formula & system & functional & result \\
\hline
bixbyite In$_{2}$O$_{3}$ & point defect H$_{\mathrm{O}}$, charge state +1 & DFT-HSE06 & distance from H to In (the nearest In) 2.06 Å; distance from H to In (the 2nd nearest In) 2.18 Å; distance from H to In (the 3rd nearest In) 2.43 Å; distance from H to In (the 4th nearest In) 2.51 Å \\
zinc-blende AsIn & point defect H$_{\mathrm{As}}$, net charge +2, off-centre H in the optimised geometry, akin to an interstitial with an adjacent vacancy & DFT-HSE06 & distance from H to In (the 2 nearest In among the neighbors of H and of its starting site) 2.08 Å; stretching force constant between H and In (the 2 nearest In among the neighbors of H and of its starting site) 0.1 eV/Å²; distance from H to In (the 3rd to 4th nearest In among the neighbors of H and of its starting site) 3.92 Å; stretching force constant between H and In (the 3rd to 4th nearest In among the neighbors of H and of its starting site) -0.2 eV/Å² \\